Simulation summary

Si (Fd-3m, #227), interstitial vanadium atom at a 90° Shockley partial dislocation, Burgers vector 1/6⟨112⟩, line along ⟨110⟩, glide plane (111), core structure: glide set, with the single-period reconstruction, one defect per 15.4 Å of line by r2SCAN (remark: not checked against measurements) -> ε(+2/+1) − E_VBM,bulk at the core 0.13 eV, ε(+1/0) − E_VBM,bulk at the core 0.26 eV, charge transition level ε(+2/+1) in the bulk, relative to the VBM 0.21 eV, charge transition level ε(+1/0) in the bulk, relative to the VBM 0.57 eV